Computed values

Task: estimate the r²SCAN+rVV10 result for Co₃Mo₃Nb [P-6m2].
Answer: ΔH_f 0.0 eV per atom

Task: estimate the r²SCAN+U result for CoO₆Pa₂ [I4/mmm].
Answer: ΔH_f -3.3 eV per atom

Q: What does r²SCAN give for Cs2Li2PbO4 [C2/m]?
A: The ΔH_f is -1.5 eV per atom.

Q: What does r²SCAN+D3 give for BiClHgS₂ [Pnma]?
A: The ΔH_f is -0.6 eV per atom.

Task: estimate the r²SCAN+rVV10 result for Ag₂KLaTe₄ [Cc].
Answer: ΔH_f -0.9 eV per atom

Task: estimate the r²SCAN result for AgNa₃S₂ [Ibam].
Answer: ΔH_f -1.0 eV per atom

Task: estimate the r²SCAN result for Cd₂SiTe₄ [I-4].
Answer: ΔH_f -0.4 eV per atom

Task: estimate the r²SCAN result for H₄Li₂Mg [Pbam].
Answer: ΔH_f -0.4 eV per atom